Simulation summary

Compound; Space group; Functional; Result
Co2O(PO4); I4_1/amd, no. 141; r²SCAN; mean spins with what they induce (Co) 3.2 μB
Ni3PdTe8; C2/m, no. 12; r2SCAN+rVV10; "interband ε2 (3 eV) 8.3; interband ε2 (5 eV) 5.4"
KSb4F13; I-4; r²SCAN; elastic constant (C16) 3.7 GPa
Rb3PbSn2Cl9; P-3m1, no. 164; r2SCAN+rVV10; "field gradient Vzz (Pb) -5.45 ×10²¹ V/m²; field gradient's asymmetry (Pb) 0.00; field gradient Vzz (Sn) 0.29 ×10²¹ V/m²; field gradient's asymmetry (Sn) 0.00"